Computed values

Formula, Space group, Functional, Result
B₂CeIr₃, "P6/mmm, hexagonal", r2SCAN, magnetic polarization J 0.12 T; electron spin polarisation at εF 14 %
Fe₄MnW, "F4̄3m, cubic", r2SCAN, magnetic polarization J 1.87 T; electron spin polarisation at εF 4 %
OPoU, "P4/nmm, tetragonal", r²SCAN+rVV10, magnetic polarization J 0.33 T; electron spin polarisation at εF 65 %
C₁₆H₃₂CoN₂O₁₆P₄, "P1̄, triclinic", r²SCAN+rVV10, magnetic polarization J 0.052 T
Ba₂CuO₆Os, "I4/mmm, tetragonal", r2SCAN, magnetic polarization J 0.22 T; electron spin polarisation at εF 71 %
C₁₄H₃₂B₂MnO₁₈, "P1̄, triclinic", r²SCAN+rVV10, magnetic polarization J 0.10 T
CuGdRu, "Imma, orthorhombic", r2SCAN, magnetic polarization J 1.62 T; electron spin polarisation at εF -4 %
Am₂Fr₂KO₁₄Si₄, "Cmmm, orthorhombic", r2SCAN, magnetic polarization J 0.28 T; electron spin polarisation at εF 100 %
V8Mn2Fe, C2/m, r2SCAN, magnetic polarization J 0.027 T; electron spin polarisation at εF 4 %
CeCr₂O₆V, "R3, rhombohedral", r²SCAN+U, magnetic polarization J 0.32 T
CuNiSe₂, "Pc, monoclinic", r2SCAN, magnetic polarization J 0.11 T; electron spin polarisation at εF -1 %
Br₁₂Mn₃NaRb₄, "Im3̄m, cubic", r²SCAN+U+rVV10, magnetic polarization J 0.27 T; electron spin polarisation at εF 100 %
BaSrZn, "I4mm, tetragonal", r2SCAN, magnetic polarization J 0.011 T; electron spin polarisation at εF -16 %
Al₂Ba₃Zn₂, "Pbcm, orthorhombic", r2SCAN, magnetic polarization J 0.015 T; electron spin polarisation at εF -19 %
C₂EuO₆Tl, "C2/c, monoclinic", r2SCAN, magnetic polarization J 0.50 T
CrO₁₁P₄, "P1̄, triclinic", r²SCAN+U, magnetic polarization J 0.22 T
Ca₄O₆Rh, "R3̄c, rhombohedral", r2SCAN, magnetic polarization J 0.084 T; electron spin polarisation at εF -100 %
CuF₆Zn, "P3̄1c, trigonal", r2SCAN, magnetic polarization J 0.13 T; electron spin polarisation at εF 100 %
AmRbSe₄, "P4/nbm, tetragonal", r²SCAN+rVV10, magnetic polarization J 0.41 T; electron spin polarisation at εF 82 %
K3CeU3Te8, R-3m, r²SCAN+rVV10, magnetic polarization J 0.18 T; electron spin polarisation at εF 100 %
Br₈KMn₂Sn, "P3̄, trigonal", r²SCAN+U+rVV10, magnetic polarization J 0.27 T
Ni2Rh, Cmcm, r2SCAN, magnetic polarization J 0.88 T; electron spin polarisation at εF -69 %
MnTaS4, Pmn21, r²SCAN+rVV10, magnetic polarization J 0.30 T; electron spin polarisation at εF 5 %
Fr3YF7, Cm, r2SCAN, magnetic polarization J 0.044 T